First-principles data

Crystal	Symmetry	Case	Method	Remark	Result
α-quartz SiO2	P3221	Mg on Si's site next to S on O's site, charge -1, spin 1/2, about C1 symmetry, nucleus: S with 1 Si at 2.08 Å and 1 Mg at 2.53 Å, part of the defect and with the most spin	DD-PBE0 on HSE06 geometries	the sign means little, as η is near 1	e²Qq/h of ³³S -40.1 MHz
monoclinic HfO2	-	complex formed by a sulfur dopant on an oxygen site and a tin dopant on a hafnium site (S_O–Sn_Hf), charge -1, spin 1/2, on the O site with 3 Hf at a mean 2.08 Å, about C1 symmetry, nucleus: S with 1 Sn at 2.38 Å, 3 Hf at 2.39 to 3.06 Å and 1 O at 2.69 Å, part of the defect, 2.38 Å from the atom with the most spin	r2SCAN on HSE06 geometries	this charge is never the stable one	e²Qq/h of ³³S -8.44 MHz; Voronoi atomic spin population ρ 0.149 electrons